V_O with added F near the a-SiO2/a-InGaZnO4 interface, 2.2 Å into the amorphous InGaZnO4 from interface 1 | HSE06 (remark: one site in one model; a lower structure may be missing; not checked against measurements) | F dissociation energy to interstitial F 5.1 Å into a-InGaZnO4, EF at the VBM of a-InGaZnO4: -0.88 eV | binding energy relative to interstitial F 5.1 Å into amorphous InGaZnO4, bound positive, midgap Fermi level of amorphous InGaZnO4: 1.74 eV